formula; symmetry; system; method; remark; result
single Bi adatom on the Mo(110) surface; -; unreacted with the surface; RPBE; the same calculation in r2SCAN+rVV10 missed its lab check; adsorption energy relative to the isolated gas-phase atom (positive = exothermic) 3.75 eV
amorphous In-Ga-Zn-O (In:Ga:Zn = 5:1:6); -; Zn atom (bonded to 5 O at 1.94 to 2.35 Å), defect-free, quenched sample 1; LAK on r²SCAN geometries; "such values missed their lab check; a learned potential made the glass"; ⁶⁷Zn quadrupole coupling constant (C_Q) -25.6 MHz
4H-silicon carbide; No. 186; Mn_Si defect, 4H polytype, quasi-cubic (k) Si site, charge -2, 5 unpaired electrons, no free-carrier scattering, averaged over directions; HSE06 (partly with r²SCAN force constants) + T-matrix and Boltzmann transport; "the same calculation in r2SCAN missed its lab check on dopants that give free carriers; the defect's scattering is probably a little low; leaves out scattering by the defect's spin or reorientation"; "defect concentration n_d that lowers κ_L by 10% at room temperature 3.3e+18 per cm³; defect concentration n_d that lowers κ_L by 50% at room temperature 7.9e+19 per cm³"
amorphous SiO2 slab bearing 4.1 OH per square nanometer of surface; -; "band of the antisymmetric N-C stretch of CH3 bonded to N (mixed with the rock of CH3 bonded to N; one mode per cell) at the reacting site after the step O-H* + SiMe3(NMe2) → O-SiMe2(NMe2)* + CH4, 1.5 nm² cell"; rev-vdW-DF2; "not checked against measurements; one small patch, and a learned potential made the glass; the product may have lower forms"; IR intensity per cell from the dynamic dipole normal to the surface 11 km/mol
Re2C; No. 194; -; r²SCAN + SOC + Boltzmann transport; the same calculation in r2SCAN missed its lab check; "ρ_ph along the a axis at 673 K 29.8 micro-ohm cm; electron-phonon resistivity at 673 K along [001] 12.6 micro-ohm cm; orientationally averaged phonon-limited resistivity at 673 K 20.5 micro-ohm cm"
reaction Cu(Me-amd)* → Cu(CH3NC(CH3)NCH2)* + H* on Al-terminated θ-CuAl2(001); -; Me-amd: N,N'-dimethylacetamidinate; r²SCAN+rVV10//rev-vdW-DF2; "the same calculation in rev-vdW-DF2 missed its lab check; the surface itself rearranges"; "activation energy (E_a) relative to the adsorbed reactant state 0.56 eV; apparent activation barrier, referenced to the gas-phase reactant -4.27 eV"
amorphous gallium zinc oxide with an atomic Ga:Zn ratio of 2:1; -; "O atom (neighbours Ga at 1.87 Å (which has 4 O), Ga at 1.91 Å (4 O), Zn at 2.03 Å (4 O), Zn at 2.24 Å (4 O); 2.66 Å from the defect) at an O vacancy holding one H (charge +1; as H on metal; the missing O was bonded to 2 Ga and 2 Zn; nearest metals Ga at 1.8 Å, Zn at 2.1 Å, Ga at 2.4 Å, Zn at 2.6 Å and Ga at 3.4 Å)"; r2SCAN meta-GGA; "not checked against measurements; a learned potential made the glass; without the cell's charged background, about 0.2 eV higher per unit of positive charge; with the core hole its sign may differ"; "initial-state O 1s core-level binding energy shift relative to the O average in the defect-free film 0.90 eV; ΔE_B(O 1s, initial state) with respect to the same site in the defect-free cell 0.74 eV"
a-Al2O3/ML-WSe2; -; "O atom (bonded to 4 Al at 1.86 to 2.27 Å; 6.1 Å into the amorphous Al2O3 from the interface) in a stack"; HSE06 on HSE06+D3(BJ) geometries; one small model of the interface; q_IAO(O) in the ground state -0.87 e